Calculated properties

the GaAl3AsSb3(11-20) surface (R3m) (8.6-Å-thick slab) was studied in GGA-PBE, where its calculated Eg^dir equals 1.199 eV. Within PBE0@PBE, the (010) surface of InAl2GaAs3Sb (Cm) (10.4 Å film) is found to have a calculated Eg^dir of 2.309 eV.